Simulation summary

1. Co4Fe5 (I4/mmm, No. 139), (210) facet: r²SCAN surface energy per unit area 2.84 J m⁻²
2. In2Rb2As2O (P63/mmc, No. 194), (0001) facet: r2SCAN+rVV10 surface energy per unit area 0.48 J m⁻²
3. Zr3MgO (Cmcm, No. 63), (011) facet: r²SCAN surface energy per unit area 1.70 J m⁻²
4. BeAl2S4 (I-42m), (001) surface: r²SCAN surface energy per unit area 0.68 J m⁻²
5. Cu2Ba2O3 (C2/m, No. 12), (201) facet: r²SCAN surface energy per unit area 0.61 J m⁻²
6. CoFe (Fd-3m, No. 227), (100) facet: r²SCAN surface energy per unit area 2.75 J m⁻²
7. BiCo5Y12 (Immm, No. 71), (011) facet: r²SCAN surface energy per unit area 1.14 J m⁻²
8. Pb2Na13 (P-1, No. 2), (102) facet: r²SCAN (remark: perhaps lowered by a distortion) surface energy per unit area 0.24 J m⁻²
9. LiNi3AlO5 (Cm), (31-2) surface: r2SCAN+U surface energy per unit area 1.07 J m⁻²
10. Nd2Al3Si (P6/mmm), (20-21) surface: r²SCAN surface energy per unit area 1.17 J m⁻²
11. Ni4LaSi (Cmmm, No. 65), (010) facet, spin-restricted: r²SCAN surface energy per unit area 1.71 J m⁻²
12. Be2TeSe (R3m, No. 160), (11-20) facet: r²SCAN surface energy per unit area 0.40 J m⁻²
13. Sn2Nb3Ti3 (R32, No. 155), (10-10) facet: r²SCAN surface energy per unit area 1.85 J m⁻²
14. SF6 (C2/m, No. 12), (010) facet: r2SCAN+rVV10 surface energy per unit area 0.10 J m⁻²
15. Fe4MnGe6 (C2, No. 5), (001) facet: r²SCAN (remark: perhaps lowered by a distortion) surface energy per unit area 1.14 J m⁻²
16. Ta6Mo5Fe (Immm), (121) surface: r²SCAN surface energy per unit area 3.12 J m⁻²
17. Cd5OS4 (I-4m2), (118) surface: r2SCAN+rVV10 surface energy per unit area 0.73 J m⁻²
18. Cr2Rh5 (C2/c), (110) surface: r²SCAN surface energy per unit area 2.45 J m⁻²
19. Fe2MgCu3O8 (R-3m, No. 166), (01-12) facet: r²SCAN surface energy per unit area 1.26 J m⁻²
20. SrSeO4 (I41/a), (114) surface: r²SCAN surface energy per unit area 0.61 J m⁻²
21. CdCaTe2 (I-42d, No. 122), (110) facet: r2SCAN+rVV10 surface energy per unit area 0.41 J m⁻²
22. ZrPtSn (F-43m), (331) surface: r²SCAN (remark: may be polar) surface energy per unit area 1.94 J m⁻²
23. HoCd4 (Imma), (105) surface: r²SCAN surface energy per unit area 0.80 J m⁻²
24. K2NaAlO3 (C2/m), (11-1) surface: r²SCAN surface energy per unit area 0.46 J m⁻²